First-principles data

Within SevenNet-0 (machine-learned potential), Pb3ZrTi2O9 (Cmmm, No. 65) is found to have a min. optical phonon freq. at Γ (imag. as negative) of -196.7 cm^-1.

Within r²SCAN, Mg4PCl5 (P-62m, No. 189) is found to have a min. optical phonon freq. at Γ (imag. as negative) of 73.64 cm^-1.

ScGaO3 (R32, No. 155) was studied in PBEsol, where its min. optical phonon freq. at Γ (imag. as negative) equals 171.9 cm^-1.

MgAg3 (P63/mmc) was studied in PBEsol, where its min. optical phonon freq. at Γ (imag. as negative) equals 64.38 cm^-1.

HfGe2SiO8 (C2, No. 5) was studied in MACE-MPA-0 (machine-learned potential), where its min. optical phonon freq. at Γ (imag. as negative) equals 50.08 cm^-1.

TiV2WN4 (Pmm2, No. 25) was studied in PET-OMat-S (machine-learned potential), where its min. optical phonon freq. at Γ (imag. as negative) equals 217.9 cm^-1.

Measurements on unstrained MgTiO3 (geikielite (hexagonal), R-3) find a refractive index of 2.19 (mean index). MgTiO3 (R-3, No. 148) (using the MgSnO3 cell parameters) was studied in r²SCAN, where its min. optical phonon freq. at Γ (imag. as negative) equals 190.6 cm^-1, its average ε∞ equals 4.402, its long-wavelength refractive index n∞ averaged over polarisation directions equals 2.098 and its optical anisotropy Δn (ne − no) equals -0.298.

Within PBEsol, TaMoN2 (P-3m1) is found to have a min. optical phonon freq. at Γ (imag. as negative) of 171.3 cm^-1.

Within PBE, HfWSiPd (Pmmm, No. 47) is found to have a min. optical phonon freq. at Γ (imag. as negative) of 88.80 cm^-1.

ScAl3C3 (P63/mmc) (+2.25% biaxial strain in the (0001) plane, other dimensions held) was studied in PET-OMAD-S (machine-learned potential), where its min. optical phonon freq. at Γ (imag. as negative) equals 50.14 cm^-1.

InGaS3 (R3c, No. 161) ((0001) biaxial strain, ε = -1.5%) was studied in r²SCAN, where its min. optical phonon freq. at Γ (imag. as negative) equals 64.24 cm^-1.

AgCu2Sn (F-43m, No. 216) was studied in PET-OMat-S (machine-learned potential), where its min. optical phonon freq. at Γ (imag. as negative) equals 91.61 cm^-1.

zinc-blende AlP (F-43m, No. 216) (+2.4% axial strain in the [110] direction) was studied in r²SCAN, where its min. optical phonon freq. at Γ (imag. as negative) equals 428.7 cm^-1.

Within PBE, ordered In0.25Al0.75P0.5As0.5 (Pmm2, No. 25) is found to have a min. optical phonon freq. at Γ (imag. as negative) of 61.68 cm^-1, an average ε∞ of 9.632 and a long-wavelength refractive index n∞ averaged over polarisation directions of 3.103.

tetradymite-type Sb2SeTe2 (R-3m) (+0.75% biaxial strain in the (0001) plane) was studied in PBE+D3(BJ), where its min. optical phonon freq. at Γ (imag. as negative) equals 49.31 cm^-1.

tetragonal rutile SnO2 ((001) biaxial strain, ε∥ = +3%, ε⊥ = 0) was studied in RPBE, where its min. optical phonon freq. at Γ (imag. as negative) equals 131.2 cm^-1.